{"compound": "cubic Ca2NH", "space_group": "Fd-3m", "system": "neutral nitrogen vacancy, 32-atom cell, from the pure elements", "method": "DFT-PBEsol", "defect formation enthalpy ΔH_f [eV]": 3.2}
{"compound": "In5AlAs4Sb2", "space_group": "P1", "system": "neutral As-on-In antisite (site 1 of 5), 24-atom cell, from the pure elements", "method": "PET-MAD-S 1.6 (machine-learned potential)", "defect formation enthalpy ΔH_f [eV]": 1.8}
{"compound": "tetragonal Pd4CuAl3", "space_group": "P4/mmm", "system": "neutral palladium vacancy (8-fold site), 32-atom cell, from the pure elements", "method": "PET-OMat-S (machine-learned potential)", "defect formation enthalpy ΔH_f [eV]": 1.6}
{"compound": "orthorhombic Ir2NiCu2Al3", "space_group": "Cmm2", "system": "neutral iridium-on-copper antisite defect, 32-atom cell, from the pure elements", "method": "DFT-HSE06", "remark": "doubtful: it includes the strain energy of another functional's geometry", "defect formation enthalpy ΔH_f [eV]": -0.2}